Simulation summary

| Crystal | Symmetry | Case | Theory | Remark | Theoretical band gap E$_{g}$ [eV] | lab value |
|---|---|---|---|---|---|---|
| Sr$_{2}$P$_{2}$O$_{7}$ | C2/m, #12 | (110) surface plane, 5.7 Å thick | HSE12s | - | 5.51 | - |
| Ti4AuAsN2 | P-6m2 | (11-20) surface, 7.7 Å film | HSE06 hybrid DFT | - | 0.00 | - |
| Co-Pt compound CoPt$_{5}$ | Cmmm, #65 | (100) surface plane, 7.7 Å thick | HSE03 | - | 0.00 | - |
| KNa$_{2}$Sb (potassium sodium antimonide) | Fm$\bar{3}$m, #225 | (110) surface plane, 8.2 Å thick | HISS | - | 0.87 | KNa2Sb (cubic, AlCu2Mn type, Fm-3m): band gap 1.0 eV (p-type) |
| ScSbS$_{3}$ | C2/m, #12 | - | GW (G0W0@HSE06) | - | 1.32 | - |
| PtNiO$_{2}$ (platinum nickel oxide) | R$\bar{3}$m, #166 | (11$\bar{2}$0) surface plane, 4.3 Å thick | PBEsol+DMFT | not the ground state | 0.00 | - |
| PbCdSnTe$_{3}$ (lead cadmium tin telluride) | Imm2, #44 | (100) surface plane, 8.8 Å thick | HSEsol+SOC | - | 0.44 | - |
| GdPdTl | P-62m | - | HSE06 hybrid DFT | - | 0.00 | - |
| Y$_{2}$NiAs$_{2}$ (yttrium nickel arsenide) | P6$_{3}$/mmc, #194 | (11$\bar{2}$0) surface plane, 8.1 Å thick | r2SCAN+rVV10 | - | 0.22 | - |
| WSnS$_{4}$ (tungsten tin sulfide) | Cm, #8 | sheet, layer count 3 | rMS-RPBEl | - | 0.00 | - |
| Hf-Nb-In compound Hf$_{5}$NbIn$_{2}$ | I4/mmm, #139 | (100) surface plane, 10.8 Å thick | r2SCAN meta-GGA | - | 0.00 | - |
| TiRhP | P-62m | (10-10) surface, 10.8 Å film | DFT (PBEsol) | - | 0.00 | - |
| RhSbO$_{4}$ | P2$_{1}$/c, #14 | (010) surface plane, 9.2 Å thick | HSE06 hybrid DFT | - | 2.18 | - |
| LiBeAs (lithium beryllium arsenide) | P6$_{3}$mc, #186 | (11$\bar{2}$0) surface plane, 5.8 Å thick | HISS | - | 1.37 | - |
| Ti-Ag-Zn-In compound TiAgZnIn | P4mm, #99 | (110) surface plane, 6.3 Å thick | DFT (PBEsol) | - | 0.00 | - |
| InAlCl6 | C2 | sheet, 4 layers | HISS | - | 6.04 | - |